First-principles data

V-substituted 4H-SiC (P63mc, 6.25% of Si atoms replaced, dopant density 3.0×10²¹ cm⁻³), periodic array of neutral dopants, site beside 4 C (quasi-cubic), at the undoped r2SCAN lattice, no spin-orbit coupling by HSE06 on r²SCAN geometries (remark: not checked against measurements) -> theoretical second-lowest majority-spin impurity band in the forbidden gap, mean energy relative to the valence band edge 1.89 eV, theoretical E − E$_V$ at the bottom of the second-lowest majority-spin in-gap impurity band 1.45 eV, theoretical top of the second-lowest majority-spin impurity band in the gap above the valence band edge 1.99 eV, filling of the second-lowest majority-spin impurity band in the gap 11 %, V projection of the second majority-spin impurity band up from the bottom of the gap 80 %, projection of the second-lowest majority-spin in-gap impurity band onto the atoms adjacent to V 7 %
ScI$_3$* + H* → ScI$_2$* + HI* reaction on Al/Sc-terminated Al$_3$Sc(111) predosed to 10.3 H per nm², simulation cell of 1.16 nm² in the surface plane by harmonic transition-state theory on RPBE//rev-vdW-DF2 (remark: the path's real top is probably higher; only an estimate, as no saddle converged; may be too fast, as any rise to the separated fragments isn't counted) -> log₁₀(k$_1$/s⁻¹), forward step, per site with θ = 1 for each adsorbed reactant, T = 200 °C -8.1, log₁₀(k$_1$/s⁻¹), forward step, per site with θ = 1 for each adsorbed reactant, T = 300 °C -4.1, log₁₀(k$_1$/s⁻¹), forward step, per site with θ = 1 for each adsorbed reactant, T = 400 °C -1.3